Computed values

In₂Ga₂N₃As (Pmm2)
functional: LDA
enthalpy of formation: -0.3 eV/atom

LuInGaAlO6 (Cm)
functional: WC
remark: doubtful: it includes the strain energy of another functional's geometry
enthalpy of formation: -2.5 eV/atom

MnCoPd₃Ni₃ (P4̄m2)
functional: PET-OMat-S (machine-learned potential)
enthalpy of formation: 0.0 eV/atom

La₂Sn (P6₃/mmc)
functional: PET-OMat-S (machine-learned potential)
enthalpy of formation: -0.6 eV/atom

W₃TaGeSi₇ (Imm2)
functional: SevenNet-0 (machine-learned potential)
enthalpy of formation: -0.4 eV/atom

SrCd₂As₂ (P3̄m1)
functional: SevenNet-0 (machine-learned potential)
enthalpy of formation: -0.6 eV/atom

Sr₄As₂O (I4/mmm)
functional: r2SCAN
enthalpy of formation: -1.9 eV/atom

BeHg₂Mg₂Te₅ (R3m)
functional: PBE
enthalpy of formation: -0.4 eV/atom

InGa3Al2N6 (R3)
functional: LDA
remark: doubtful: it includes the strain energy of another functional's geometry
enthalpy of formation: -1.0 eV/atom

LuScInN3 (Imm2)
functional: PET-OMAD-S (machine-learned potential)
enthalpy of formation: -1.2 eV/atom

Sr₂CuCoO₆ (P4/mmm)
functional: PBEsol
enthalpy of formation: -1.6 eV/atom

PbBi (R3̄m)
functional: WC
remark: doubtful: it includes the strain energy of another functional's geometry
enthalpy of formation: 0.1 eV/atom

ZrSiO₄ (zirconium(IV) silicate) (Cmc2₁)
functional: MACE-MPA-0 (machine-learned potential)
enthalpy of formation: -3.1 eV/atom
lab value: ZrSiO4 (phase not stated): formation enthalpy = -2033 kJ/mol (298 K)

LiCoNiF6 (P42nm)
functional: PBE+U
enthalpy of formation: -2.5 eV/atom

Cd4Hg2SeTe5 (P3m1)
functional: MACE-MPA-0 (machine-learned potential)
enthalpy of formation: -0.4 eV/atom

MnFe3 (P4/mmm)
functional: PBEsol
enthalpy of formation: 0.0 eV/atom